Simulation summary

| Crystal | Case | Functional | Remark | Result |
|---|---|---|---|---|
| CH₃ on Cu(111) | supercell area of 0.9 nm² | r2SCAN+rVV10//rev-vdW-DF2 | at best metastable in rev-vdW-DF2; a forced packing, past saturation | mean adsorption energy per adsorbate (negative if bound) (11.1 per nm²) -1.11 eV |
| RhAl(110) slab with Al/Rh termination and a NO adsorbate layer | supercell area of 1.01 nm² | optB88-vdW//rev-vdW-DF2 | not checked against measurements; at best metastable in rev-vdW-DF2 | mean adsorption energy per adsorbate (negative if bound) (15.8 per nm²) -1.06 eV |
| CO on Mo(321) | supercell area of 1.11 nm² | RPBE//rev-vdW-DF2 | the surface itself rearranges; at best metastable in rev-vdW-DF2; a forced packing, past saturation; may be far too high, as forms that rebuild the surface were set aside | mean adsorption energy per adsorbate (negative if bound) (19.8 per nm²) -0.33 eV |
| NiAl(110) slab with Al/Ni termination and an AlCl adsorbate layer | supercell area of 0.94 nm² | r2SCAN+rVV10//rev-vdW-DF2 | not checked against measurements | mean adsorption energy per adsorbate (negative if bound) (1.1 per nm²) -2.87 eV; mean adsorption energy per adsorbate (negative if bound) (6.4 per nm²) -2.98 eV; mean adsorption energy per adsorbate (negative if bound) (7.5 per nm²) -2.98 eV; mean adsorption energy per adsorbate (negative if bound) (8.5 per nm²) -2.93 eV; mean adsorption energy per adsorbate (negative if bound) (9.6 per nm²) -2.81 eV; mean adsorption energy per adsorbate (negative if bound) (10.7 per nm²) -2.57 eV |
| surface-bound NO on the Si-terminated (112) plane of tetragonal-phase MoSi₂ | supercell area of 1.24 nm² | r2SCAN+rVV10//rev-vdW-DF2 | not checked against measurements; the surface itself rearranges; at best metastable in rev-vdW-DF2; a forced packing, past saturation | mean adsorption energy per adsorbate (negative if bound) (10.5 per nm²) -2.29 eV |
| NiSi(111) slab with Ni/Si termination and a NO adsorbate layer | supercell area of 1.16 nm² | optB88-vdW//rev-vdW-DF2 | not checked against measurements | mean adsorption energy per adsorbate (negative if bound) (0.9 per nm²) -2.85 eV |
| C₆H₆ adsorbate layer on the mixed Si–Ti termination of C54 TiSi₂(131) (axis convention a < b < c) | supercell area of 1.11 nm² | r2SCAN+rVV10//rev-vdW-DF2 | not checked against measurements; a forced packing, past saturation | mean adsorption energy per adsorbate (negative if bound) (3.6 per nm²) -0.53 eV |
| CO on Ru(101̄1) | supercell area of 0.93 nm² | rev-vdW-DF2 | a forced packing, past saturation | mean adsorption energy per adsorbate (negative if bound) (16.2 per nm²) -1.38 eV |
| an adlayer of CH3 on Si-terminated IrSi(011) (axes b < a < c) | 1.57 nm² cell | optB88-vdW//rev-vdW-DF2 | not checked against measurements | mean adsorption energy per adsorbate (negative if bound) (10.2 per nm²) -2.11 eV |
| an adlayer of CH3 on Ni(111) | 0.85 nm² cell | rev-vdW-DF2 | not checked against measurements; the surface itself rearranges; a forced packing, past saturation | mean adsorption energy per adsorbate (negative if bound) (11.8 per nm²) -1.36 eV |
| CO overlayer on the Al-terminated (110) face of γ-TiAl | supercell area of 1.37 nm² | rev-vdW-DF2 | not checked against measurements | mean adsorption energy per adsorbate (negative if bound) (10.2 per nm²) -1.16 eV; mean adsorption energy per adsorbate (negative if bound) (13.1 per nm²) -1.00 eV; mean adsorption energy per adsorbate (negative if bound) (16.1 per nm²) -0.87 eV; mean adsorption energy per adsorbate (negative if bound) (17.5 per nm²) -0.82 eV |
| adlayer of dmbd on Al-terminated RuAl(100) | 1.61 nm² cell, dmbd: 2,3-dimethylbutadiene | r2SCAN+rVV10//rev-vdW-DF2 | not checked against measurements; a forced packing, past saturation | mean adsorption energy per adsorbate (negative if bound) (3.7 per nm²) -0.84 eV; mean adsorption energy per adsorbate (negative if bound) (4.3 per nm²) -0.43 eV |
| NO adlayer on the Si-terminated NbSi₂(101̄2) surface | supercell area of 1.53 nm² | r2SCAN+rVV10//rev-vdW-DF2 | not checked against measurements; the surface itself rearranges; at best metastable in rev-vdW-DF2 | mean adsorption energy per adsorbate (negative if bound) (10.4 per nm²) -1.97 eV |
| surface-bound AlCl on the Al-terminated (001) plane of theta-phase CuAl₂ | supercell area of 1.46 nm² | rev-vdW-DF2 | not checked against measurements; lies above a mixture of thinner and denser layers in rev-vdW-DF2 | mean adsorption energy per adsorbate (negative if bound) (5.5 per nm²) -1.88 eV; mean adsorption energy per adsorbate (negative if bound) (6.8 per nm²) -1.86 eV |
| surface-bound CH₃ on the Si-terminated (112) plane of tetragonal-phase WSi₂ | supercell area of 1.24 nm² | RPBE//rev-vdW-DF2 | not checked against measurements; the surface itself rearranges; may be far too high, as forms that rebuild the surface were set aside | mean adsorption energy per adsorbate (negative if bound) (10.5 per nm²) -1.33 eV |
| AlCl on Rh(211) | supercell area of 1.07 nm² | r2SCAN+rVV10//rev-vdW-DF2 | not checked against measurements; the slab's lower magnetic state isn't used | mean adsorption energy per adsorbate (negative if bound) (13.1 per nm²) -3.74 eV |
| adsorption layer of CO on the (210) facet of TiSi (silicon termination, cell edges b < c < a) | supercell area of 0.97 nm² | optB88-vdW//rev-vdW-DF2 | not checked against measurements | mean adsorption energy per adsorbate (negative if bound) (1.0 per nm²) -1.35 eV; mean adsorption energy per adsorbate (negative if bound) (2.1 per nm²) -1.37 eV; mean adsorption energy per adsorbate (negative if bound) (4.1 per nm²) -1.34 eV; mean adsorption energy per adsorbate (negative if bound) (6.2 per nm²) -1.33 eV; mean adsorption energy per adsorbate (negative if bound) (8.2 per nm²) -1.30 eV; mean adsorption energy per adsorbate (negative if bound) (9.2 per nm²) -1.23 eV |
| an adlayer of CO on Co/Si-terminated CoSi2(110) | 1.21 nm² cell | r2SCAN+rVV10//rev-vdW-DF2 | not checked against measurements; the surface itself rearranges; a forced packing, past saturation | mean adsorption energy per adsorbate (negative if bound) (13.2 per nm²) -0.89 eV |
| IrAl(110) slab with Al/Ir termination and a NH₃ adsorbate layer | supercell area of 1.02 nm² | r2SCAN+rVV10//rev-vdW-DF2 | not checked against measurements | mean adsorption energy per adsorbate (negative if bound) (1.0 per nm²) -1.01 eV; mean adsorption energy per adsorbate (negative if bound) (2.0 per nm²) -0.97 eV; mean adsorption energy per adsorbate (negative if bound) (2.9 per nm²) -0.89 eV; mean adsorption energy per adsorbate (negative if bound) (3.9 per nm²) -0.81 eV; mean adsorption energy per adsorbate (negative if bound) (4.9 per nm²) -0.72 eV; mean adsorption energy per adsorbate (negative if bound) (5.9 per nm²) -0.62 eV |
| NH₃* on Si-terminated PtSi(011) (axis setting b < a < c) | supercell area of 1.58 nm² | rev-vdW-DF2 | not checked against measurements | mean adsorption energy per adsorbate (negative if bound) (0.6 per nm²) -1.19 eV; mean adsorption energy per adsorbate (negative if bound) (2.5 per nm²) -0.99 eV; mean adsorption energy per adsorbate (negative if bound) (3.8 per nm²) -0.77 eV; mean adsorption energy per adsorbate (negative if bound) (5.1 per nm²) -0.61 eV |
| CH₃ on W(110) | supercell area of 1.14 nm² | optB88-vdW//rev-vdW-DF2 | - | mean adsorption energy per adsorbate (negative if bound) (0.9 per nm²) -2.58 eV; mean adsorption energy per adsorbate (negative if bound) (3.5 per nm²) -2.60 eV; mean adsorption energy per adsorbate (negative if bound) (5.3 per nm²) -2.50 eV; mean adsorption energy per adsorbate (negative if bound) (7.0 per nm²) -2.35 eV; mean adsorption energy per adsorbate (negative if bound) (8.8 per nm²) -2.20 eV; mean adsorption energy per adsorbate (negative if bound) (10.5 per nm²) -1.97 eV |
| C₂H₄ on Ir(111) | supercell area of 1.03 nm² | r2SCAN+rVV10//rev-vdW-DF2 | - | mean adsorption energy per adsorbate (negative if bound) (6.8 per nm²) -1.27 eV |
| Mo/N-terminated β-Mo₂N(001) with an adsorbed layer of CO | supercell area of 1.08 nm² | optB88-vdW//rev-vdW-DF2 | not checked against measurements | mean adsorption energy per adsorbate (negative if bound) (13.0 per nm²) -1.28 eV |
| an adlayer of CO on N/Ti-terminated TiN(100) | 1.07 nm² cell | RPBE//rev-vdW-DF2 | not checked against measurements; a forced packing, past saturation | mean adsorption energy per adsorbate (negative if bound) (12.1 per nm²) -0.07 eV; mean adsorption energy per adsorbate (negative if bound) (13.0 per nm²) 0.10 eV |